When the reaction O-H* + HfCp(NMe2)3 → O-Hf(C5H5)(NMe2)2* + HNMe2 (HfCp(NMe2)3 = (cyclopentadienyl)tris(dimethylamido)hafnium) on methylated amorphous SiO2 (a model of SiOCH), with 2.8 Si-CH3 and 1.4 OH per nm² (1.45 nm² cell) is calculated with ωB97M-V//r²SCAN+rVV10 (remark: r2SCAN+rVV10 missed its lab check on barriers; one patch of a glass that a learned potential made; the slab may have a lower form), the activation barrier (from the adsorbed state) is 0.19 eV and the transition-state energy (relative to the separated reactants) is -0.85 eV.
We ran HSE06-D3(BJ)//r²SCAN+rVV10 on the reaction Si3H8(g) → SiH(SiH3)2* + H* (dissociative adsorption) at two neighbouring rebonded atoms at a step's foot (bare Si and bare Si) on clean Si(001)-2×1 with rebonded SB steps (4.73 nm² cell) (remark: r2SCAN+rVV10 missed its lab check on barriers; other bonds change too; the steps were kept buckled, though a level form with spins is lower in some methods) and found that its activation barrier (from the adsorbed state) is 0.21 eV, its transition-state energy (relative to the separated reactants) is -0.96 eV and its overall barrier (largest rise from any state to a later one) is 0.21 eV.